[DFT (PBEsol)] Cu (Fm-3m), atomic sulfur adsorbed on the (111) surface, unreconstructed, with the B step (close-packed, with a triangular microfacet), on the vicinal (332) surface with terraces 11.7 Å wide, one S per 7.6 Å of step, with S in the terrace's middle, in an hcp hollow, bonded to 3 Cu of the terrace (remark: not checked against measurements): energy relative to its best terrace site = 0.02 eV
[DFT (PBEsol)] Mo (Im-3m), atomic chlorine adsorbed on the (110) surface, unreconstructed, with the step along [1-11], on the vicinal (5 4 -1) surface with terraces 11.5 Å wide, one Cl per 8.1 Å of step, with Cl at the step, bonded to 2 Mo of the step's edge (remark: not checked against measurements): energy relative to its best terrace site = -0.30 eV
[RPBE on rescaled PBEsol geometries] Ru (P63/mmc), atomic chlorine adsorbed on the (0001) surface, unreconstructed, with the A step (close-packed, with a square microfacet), on the vicinal (01-19) surface with terraces 10.5 Å wide on average, between A and B steps in turn, one Cl per 8.1 Å of step, with Cl at the step, bonded to 2 Ru of the step's edge (remark: not checked against measurements): energy relative to its best terrace site = -0.37 eV
[RPBE on rescaled PBEsol geometries] Ag (Fm-3m), atomic sulfur adsorbed on the (111) surface, unreconstructed, with the B step (close-packed, with a triangular microfacet), on the vicinal (332) surface with terraces 13.2 Å wide, one S per 8.6 Å of step, with S in the terrace's middle, in an hcp hollow, bonded to 3 Ag of the terrace (remark: not checked against measurements): energy relative to its best terrace site = 0.05 eV
[DFT (PBEsol)] Ni (Fm-3m), adsorbed atomic O on the (111) surface, unreconstructed, with the A step (close-packed, with a square microfacet), on the vicinal (557) surface with terraces 12.0 Å wide, one O per 7.3 Å of step, with O at the step, in an hcp hollow, bonded to 2 Ni of the step's edge and 1 Ni of the terrace (remark: not checked against measurements): energy relative to its best terrace site = -0.18 eV